{"formula": "ordered Hf0.5Ti0.5N", "sg": "#166", "xc": "r²SCAN", "strain at the best match to 4H-SiC(0001) that keeps its symmetry [%]": 1.3, "smallest cell that fits 4H-SiC(0001) within 2% [Å²]": 8, "strain at the best simple match to 4H-SiC(0001) that keeps its symmetry [%]": 1.3, "strain at the best simple match to 4H-SiC(0001) [%]": 1.3}